First-principles data

PBEsol run on GdHgGa (space group P63/mmc) finished: net magnetic moment = 2.46 μB per atom
r²SCAN run on WIr5 (space group Amm2) finished: density of states within about 0.2 eV of the Fermi level = 0.765 states/eV per atom
PET-OMat-S (machine-learned potential) run on Pt5NiP (space group P4/mmm) finished: formation energy = -0.22 eV per atom
BEEF-vdW run on MgPd4Zn2Ga (space group Amm2) (remark: doubtful: it includes the strain energy of another functional's geometry) finished: formation energy = -0.59 eV per atom
PET-OMat-S (machine-learned potential) run on Mn3Al5 (space group P4/mmm) finished: elastic constant C11 = 104.0 GPa, elastic constant C12 = 156.4 GPa, elastic constant C13 = 102.0 GPa, elastic constant C33 = 135.5 GPa, elastic constant C44 = 117.7 GPa
LDA+SOC run on Ni3In2 (space group P-3m1) finished: density of states within about 0.2 eV of the Fermi level = 0.819 states/eV per atom
PBEsol run on RuCuZn2 (space group P42/mmc) finished: volume = 12.8 Å³ per atom
HSE06+D3 run on ZrSn2S4Se2 (space group Cm) finished: lattice constant a = 13.88 Å, lattice constant b = 3.703 Å, lattice constant c = 9.055 Å, density = 4.583 g/cm³, mean distance to the nearest neighbour = 2.568 Å, β of the conventional cell = 106.8 °